crystal & symmetry & method & lowest optical phonon frequency at Γ (imaginary shown as negative) [cm-1] \\
\hline
Bi1 La2 O4 Te2 Y1 & Amm2 & SevenNet-l3i5 (machine-learned potential) & 53.06 \\